Crystal	Symmetry	Theory	Result
CsK<sub>2</sub>CdH<sub>5</sub>	No. 140	r2SCAN shifted to the HSE06 gap	refractive index at long wavelengths 1.72; electronic permittivity 2.96; refractive index at 589 nm 1.77; birefringence at long wavelengths 0.029; birefringence at 589 nm 0.032; Abbe number 21
NaZn<sub>4</sub>AsP<sub>2</sub>	No. 166	r2SCAN shifted to the HSE06 gap	refractive index at long wavelengths 3.21; electronic permittivity 10.3; refractive index at 589 nm 3.93; birefringence at long wavelengths 0.210; birefringence at 589 nm 0.453; onset of direct absorption at 1 per μm 1.60 eV
GdGaGe2O7	P21/c	r2SCAN shifted to the HSE06 gap	refractive index at long wavelengths 1.84; electronic permittivity 3.40; refractive index at 589 nm 1.87; birefringence at long wavelengths 0.056; birefringence at 589 nm 0.058; Abbe number 48
RbLu(SeO<sub>3</sub>)<sub>2</sub>	No. 186	r2SCAN shifted to the HSE06 gap	refractive index at long wavelengths 1.74; electronic permittivity 3.03; refractive index at 589 nm 1.77; birefringence at long wavelengths 0.143; birefringence at 589 nm 0.154; Abbe number 43
Y<sub>2</sub>OSeF<sub>2</sub>	No. 176	r2SCAN shifted to the HSE06 gap	refractive index at long wavelengths 2.11; electronic permittivity 4.46; refractive index at 589 nm 2.18; birefringence at long wavelengths 0.102; birefringence at 589 nm 0.124; Abbe number 22
IrSbS	No. 14	r2SCAN shifted to the HSE06 gap	refractive index at long wavelengths 3.62; electronic permittivity 13.1; refractive index at 589 nm 4.35; birefringence at long wavelengths 0.103; birefringence at 589 nm 0.260; onset of direct absorption at 1 per μm 2.04 eV
TlMn<sub>3</sub>(BO<sub>3</sub>)<sub>4</sub>	No. 5	r2SCAN+U shifted to the HSE06 gap	refractive index at long wavelengths 2.10; electronic permittivity 4.41; refractive index at 589 nm 2.26; birefringence at long wavelengths 0.285; birefringence at 589 nm 0.325; onset of direct absorption at 1 per μm 2.37 eV
KSn(C<sub>2</sub>O<sub>4</sub>)F	No. 14	r2SCAN+rVV10 shifted to the HSE06 gap	refractive index at long wavelengths 1.76; electronic permittivity 3.11; refractive index at 589 nm 1.81; birefringence at long wavelengths 0.326; birefringence at 589 nm 0.374; Abbe number 23
KLiPbO<sub>2</sub>	No. 12	r2SCAN+rVV10 shifted to the HSE06 gap	refractive index at long wavelengths 2.00; electronic permittivity 3.98; refractive index at 589 nm 2.09; birefringence at long wavelengths 0.128; birefringence at 589 nm 0.157; Abbe number 14
RaSrTa<sub>2</sub>O<sub>7</sub>	No. 71	r2SCAN shifted to the HSE06 gap	refractive index at long wavelengths 2.02; electronic permittivity 4.07; refractive index at 589 nm 2.06; birefringence at long wavelengths 0.030; birefringence at 589 nm 0.029; Abbe number 32
Cs<sub>2</sub>LiInF<sub>6</sub>	No. 225	r2SCAN shifted to the HSE06 gap	refractive index at long wavelengths 1.54; electronic permittivity 2.36; refractive index at 589 nm 1.54; Abbe number 84; onset of direct absorption at 1 per μm 7.73 eV; calculated onset above band gap 0.03 eV
TlInO<sub>3</sub>	No. 148	r2SCAN shifted to the HSE06 gap	refractive index at long wavelengths 2.31; electronic permittivity 5.33; refractive index at 589 nm 2.61; birefringence at long wavelengths 0.057; birefringence at 589 nm 0.136; onset of direct absorption at 1 per μm 1.77 eV